Formula & Space group & System & Functional & Softest optical mode frequency at q = 0 (negative if unstable) [cm^-1] \\
\hline
Ga$_2$ScYO$_6$ & P2$_1$/c, no. 14 & - & MACE-MPA-0 (machine-learned potential) & -61.68 \\
ordered Si$_{0.5}$Ge$_{0.5}$ & P3m1, no. 156 & +2% biaxial (10$\bar{1}$0) strain at constant perpendicular cell length & Tersoff (force field) & 103.1 \\